Q: What does r2SCAN meta-GGA give for a Si dangling bond (backed by three Si, a centre of the Pb family) near the interface of (001) silicon with a SiO2 overlayer (0.9 Å into the Si from interface 1, total charge +1, reaction: Si-H + H in a bond of the channel → bare Si + H2) (remark: one path at one site in one model; the H2 is bound to the site; may include a change elsewhere in the stack; only H's modes are counted; the same calculation in HSE06 missed its lab check)?
A: The forward-barrier shift from zero-point motion with hydrogen is -0.135 eV, the zero-point vibrational energy (ZPVE) correction to the forward barrier height, deuterium case is -0.095 eV, the zero-point vibrational energy correction to the reverse activation barrier, ordinary hydrogen (¹H) is -0.114 eV, the change in reverse barrier height due to zero-point energy, D case is -0.081 eV, the ΔE_ZPE (reaction, H) is -0.021 eV and the zero-point vibrational energy (ZPVE) correction to the energy of reaction, deuterium case is -0.015 eV.

Q: What does r2SCAN meta-GGA give for regular Zn-O bond near the a-SiO2/a-InGaZnO4 interface (0.6 Å into the amorphous SiO2 from interface 1, total charge 0, reaction: Zn-O + HF → Zn-F + H-O) (remark: one path at one site in one model; only H's modes are counted, with one too many at the saddle; not checked against measurements)?
A: The forward-barrier shift from zero-point motion with hydrogen is -0.016 eV, the zero-point vibrational energy (ZPVE) correction to the forward barrier height, deuterium case is -0.011 eV, the zero-point vibrational energy correction to the reverse activation barrier, ordinary hydrogen (¹H) is -0.032 eV, the change in reverse barrier height due to zero-point energy, D case is -0.023 eV, the ΔE_ZPE (reaction, H) is 0.017 eV and the zero-point vibrational energy (ZPVE) correction to the energy of reaction, deuterium case is 0.012 eV.